At the r²SCAN level, substitutional tungsten on the platinum site (W_Pt) in Cu3Au-type PtCu3 (1 out of 8) shows a substitution energy E_sub of 2.77 eV.

At the r²SCAN+SOC level, substitutional tellurium on the iodine site (Te_I) (5-fold site) in Ba4PoI4 (C2/m, No. 12) (1 out of 12) (remark: doubtful: it includes the strain energy of another functional's geometry) shows a substitution energy E_sub of -0.73 eV.

According to rVV10, substitutional indium on the cadmium site (In_Cd) (site 2 of 2) in ordered Cd0.75Zn0.25S (P-4m2, No. 115) (1 out of 12) (remark: doubtful: it includes the strain energy of another functional's geometry) has a substitution energy E_sub of 0.67 eV.

According to TM, substitutional bismuth on the tin site (Bi_Sn) (site 1 of 3) in Sr2MgGa3Sn4 (C222, No. 21) (1 out of 12) (remark: doubtful: it includes the strain energy of another functional's geometry) has a substitution energy E_sub of 0.36 eV.